Within r2SCAN, a 2D form of indium gallium sulfide (InGaS2) (+1% biaxial strain in its plane) (remark: doubtful) is found to have an ionization energy of 6.70 eV.

A 2D form of hafnium tin sulfide (Hf3SnS8) was studied in PBE, where its ionization energy equals 6.55 eV.